According to r²SCAN+rVV10, a freestanding (110)-oriented cubic Fm-3m HfO$_{2}$ thin film with a thickness of 12 cation layers (adsorbates: none, symmetry: constrained) (remark: not checked against measurements; keeps its phase only while its symmetry is held) has a mean effective coordination number CN_eff for cation plane 1 from the top surface and its counterpart from the bottom surface of 5.8, a mean effective coordination number CN_eff for cation plane 2 from the top surface and its counterpart from the bottom surface of 7.6, a mean effective coordination number CN_eff for cation plane 3 from the top surface and its counterpart from the bottom surface of 7.9, a mean effective coordination number CN_eff for cation plane 4 from the top surface and its counterpart from the bottom surface of 8.0, a mean effective coordination number CN_eff for cation plane 5 from the top surface and its counterpart from the bottom surface of 8.0 and a mean effective coordination number CN_eff for cation plane 6 from the top surface and its counterpart from the bottom surface of 8.0.

At the r²SCAN+rVV10 level, a substrate-free Hf$_{0.5}$Zr$_{0.5}$O$_{2}$ film 8 cation layers thick, cut parallel to the (112) plane of the tetragonal P42/nmc crystal (indexed on a 3.6 × 3.6 × 5.2 Å cell, Hf and Zr in alternate planes, in-plane lattice relaxed, with areas as cut, bare) (remark: not checked against measurements; the film left that phase as it relaxed, and what it became depends on the search) shows a mean effective coordination number CN_eff for cation plane 1 from the top surface and its counterpart from the bottom surface of 5.3, a mean effective coordination number CN_eff for cation plane 2 from the top surface and its counterpart from the bottom surface of 6.6, a mean effective coordination number CN_eff for cation plane 3 from the top surface and its counterpart from the bottom surface of 6.8 and a mean effective coordination number CN_eff for cation plane 4 from the top surface and its counterpart from the bottom surface of 6.8.